## Li2CuRhF8 (Cmmm)
r2SCAN meta-GGA results
Cu–F nearest-neighbor distance: 1.85 Å
Rh–F nearest-neighbor distance: 1.90 Å
Li–F nearest-neighbor distance: 1.95 Å

## C<sub>16</sub>H<sub>16</sub> (P-4n2)
r2SCAN+rVV10 results
bulk/shear modulus ratio: 3.51
longitudinal elastic wave velocity (v<sub>l</sub>): 3.81 km s⁻¹
transverse sound velocity: 1.73 km s⁻¹
average elastic wave velocity v<sub>m</sub>: 1.95 km s⁻¹
Debye temperature (Θ<sub>D</sub>): 288 K
κ<sub>L</sub>,min: 1.0 W/m·K

## CuNiMnTe3 (P21/m)
r2SCAN+rVV10 results
Cu 3d projected DOS at the Fermi level (states/eV per Cu atom): 0.11
Ni 3d projected DOS at the Fermi level (states/eV per Ni atom): 0.80
Mn 3d projected DOS at the Fermi level (states/eV per Mn atom): 0.24
Te 5s projected DOS at the Fermi level (states/eV per Te atom): 0.009
Te 5p projected DOS at the Fermi level (states/eV per Te atom): 0.44

## NaSCN·2H2O (P-1)
r2SCAN+rVV10 results
electron effective mass m*: 2.00 mₑ

## NiBa<sub>2</sub> (P4<sub>2</sub>/mnm)
r2SCAN meta-GGA results
ρλ product along the least favorable axis: 55.5 ×10⁻¹⁶ Ω m²

## PdRhNb<sub>2</sub> (P4/mmm)
r2SCAN meta-GGA results
position of the reflectivity dip: 460 nm
reflectance R(λ<sub>dip</sub>): 53 %

## SnIrMgSc (F-43m)
HSE06 hybrid DFT results
calculated electronic band gap: 1.05 eV

## AmCu<sub>2</sub>La<sub>3</sub>O<sub>8</sub> (P4mm)
r2SCAN+U results
average Bader charge of La: 2.11 e
average Bader charge of Cu: 0.94 e
average Bader charge of Am: 2.18 e
average Bader charge of O: -1.30 e